Q: What does r2SCAN give for rhombohedral Y$_{4}$SeS$_{2}$ (R$\bar{3}$m)?
A: The mean atomic volume is 24.2 Å3/atom.